DFT results

crystal	space group	theory	mean atoms-in-molecules (AIM) basin volume for Cd [Å^3]	mean atoms-in-molecules (AIM) basin volume for H [Å^3]	mean atoms-in-molecules (AIM) basin volume for C [Å^3]	mean atoms-in-molecules (AIM) basin volume for O [Å^3]
CdC7H2O6·3H2O	P1	r2SCAN	14.8	2.9	7.9	16.2